DFT results

r2SCAN meta-GGA gives Sr₂Pd₄Sn₃Si in P4̄m2, no. 115 a mean Bader basin volume (Sr) of 19.2 Å³, a mean Bader basin volume (Pd) of 23.4 Å³, a mean Bader basin volume (Sn) of 23.4 Å³ and a mean Bader basin volume (Si) of 20.0 Å³.
r2SCAN+rVV10 predicts that Rb₆GeBr₈ in R3̄, no. 148 has an electrons per atom (filled shells, Rb 4p) of 6.0, a band centre from the valence band top (filled shells, Rb 4p) of -9.67 eV, an electrons per atom (filled shells, Ge 4s) of 2.0, a band centre from the valence band top (filled shells, Ge 4s) of -5.82 eV, an electrons per atom (filled shells, Ge 4p) of 1.6 and an electrons per atom (filled shells, Br 4p) of 5.7.
r2SCAN+U predicts that K₃Ca₂UO₆ in C2/m, no. 12 has a distance to the next valence band of its spin of 1.53 eV and a distance to the valence top of the other spin of 1.44 eV.
r2SCAN+U shifted to the HSE06 gap gives Ba2TaMoO6 in Fm-3m a direct absorption at 589 nm of 0.026 per μm and an efficiency of an ideal solar cell 0.5 μm thick by direct absorption of 3.3 %.
r2SCAN+rVV10 predicts that AuAlBr₅ in C2/c, no. 15 has an electrons per atom (filled shells, Au 5d) of 9.4, a band centre from the Fermi level (filled shells, Au 5d) of -3.74 eV, an electrons per atom (filled shells, Al 3p) of 1.5, an electrons per atom (filled shells, Br 4p) of 5.3 and a band centre from the Fermi level (filled shells, Br 4p) of -2.67 eV.
r2SCAN meta-GGA predicts that BaMoO₄ (barium molybdate(VI)) in P2₁/m, no. 11 has an electron mass (along b) of 4.2 m_e, an electron mass (at 27° from the normal to the bc plane) of 10 m_e and an electron mass (at 3° from [10−1]) of 14 m_e.
r2SCAN+U gives RbZnMoF₆ in Imma, no. 74 a net moment of 0.33 μB per atom.
r2SCAN meta-GGA predicts that SrEu₂V₂O₈ in R3̄m, no. 166 has a mean Bader charge (Sr) of 1.68 e, a mean Bader charge (Eu) of 1.71 e, a mean Bader charge (V) of 2.20 e and a mean Bader charge (O) of -1.19 e.
r2SCAN meta-GGA predicts that Rb₄CdV₅O₁₅Cl in P4, no. 75 has an electron mass (in the ab plane) of 11 m_e.
r2SCAN shifted to the HSE06 gap predicts that Fr₂Li₂GeO₄ in P1̄, no. 2 has an onset of direct absorption at 1 per μm of 5.04 eV, a calculated onset above band gap of 0.45 eV, an onset of direct absorption at 10 per μm of 6.31 eV, a direct absorption at 589 nm of 0.00 per μm and an efficiency of an ideal solar cell 0.5 μm thick by direct absorption of 0.0 %.
r2SCAN meta-GGA gives LaIrZnGe₂ in I4̄m2, no. 119 a quadrupole coupling size (Zn) of 0.813 MHz, a highest NQR line (Zn) of 0.244 MHz, a field gradient Vzz (Ge) of 6.79 ×10²¹ V/m², a field gradient's asymmetry (Ge) of 0.68, a quadrupole coupling size (Ge) of 32.2 MHz and a highest NQR line (Ge) of 5.16 MHz.
r2SCAN+rVV10 gives K2TlInCl4 in P2/m a mean electron mass of 0.51 electron masses.
r2SCAN+rVV10 gives C₁₈H₁₂MnN₂O₄ in P1̄, no. 2 an energy of formation of -0.25 eV per atom.
r2SCAN meta-GGA gives Hf₆MnTe₂ in P6̄2m, no. 189 a mean field temperature of 766 K, a Curie Weiss temperature of 766 K and a magnon bandwidth of 336 meV.
r2SCAN meta-GGA predicts that Mg₂PdSi₂ in P4/mbm, no. 127 has a states at the Fermi level per eV per atom of its element (Pd 4d) of 0.19 and a states at the Fermi level per eV per atom of its element (Si 3p) of 0.28.
r2SCAN+rVV10 predicts that Rb2Sn3Cl8 in C2/m has a distance to the next valence band of 0.12 eV.